formula; space group; case; theory; result
Cu7Li22Ge7Te4; No. 160; -; r2SCAN+rVV10; bulk elastic modulus 47 GPa
beta-PbO2; -; -; r2SCAN, with independent particles; "imaginary part of the film's refractive index at 365 nm 0.54; index of refraction of the film at 365 nm 2.48"
CoTc; No. 51; -; r²SCAN; "density ρ 10.59 g/cm3; crystal binding energy relative to isolated atoms 5.45 eV per atom; Fermi-level density of states 0.685 per eV per atom"
wurtzite LiF; No. 186; -; r²SCAN; "maximum thickness-extensional electromechanical coupling k_t² 25.0 %; maximum longitudinal piezoelectric coefficient d33 31.3 pC/N; maximum longitudinal piezoelectric constant e33 0.98 C/m2; largest transverse piezoelectric stress coefficient e31,f of a film clamped in plane 1.04 C/m2; maximum longitudinal piezoelectric voltage coefficient 377.6 mV m/N; (e31,f²/ε)_max 19.8 GPa"
BeZrSi(10-11); No. 194; -; r²SCAN; surface energy γ 2.34 J/m^2
Cd3Sb2O8; No. 12; -; HSE06; calculated smallest direct gap 2.56 eV
Sc3TlTe5; No. 12; temperature: 300; r²SCAN; "τ_4ph⁻¹/τ_tot⁻¹ for heat-carrying modes (r2SCAN-BTE, T = 300 K) 18.6 %; phonon mean free path at which the normalized cumulative κL reaches 0.5 (BTE with r2SCAN, T = 300 K) 2.0 nm"
rocksalt BaSe; -; wavelength: 355, thickness: 2000, diameter: 80, bias: 5, gap: HSE06, bands: semilocal; AMSET (on r2SCAN's bands); "electron drift mobility in the photodiode 22.1 cm²/Vs; hole mobility in the photodiode 9.5 cm²/Vs"